First-principles data

formula  symmetry  theory  GeTe–SnTe mixing energy (I4/mmm endmembers as reference) [meV/atom]
Sn₃GeTe₄  Amm2  vdW-DF  10.50